First-principles data

| Crystal | Space group | Method | Enthalpy of formation [eV atom⁻¹] |
|---|---|---|---|
| CaO6PtRa2 | Fm-3m | r2SCAN meta-GGA | -2.13 |
| BaIn3Ni2 | Cmcm | r2SCAN meta-GGA | -0.33 |
| NbPt9Cu2 | P4/mmm | r2SCAN meta-GGA | -0.34 |
| CaPd5Sc4 | P4/mmm | r2SCAN meta-GGA | -0.88 |
| CaGaIn5 | P4/mmm | r2SCAN meta-GGA | -0.21 |
| Hf4SiC2As | P-6m2 | r2SCAN meta-GGA | -0.96 |
| CsI4KRb2 | P2/m | r2SCAN+rVV10 | -1.71 |
| Nb2Cr3B4 | P21/c | r2SCAN meta-GGA | -0.58 |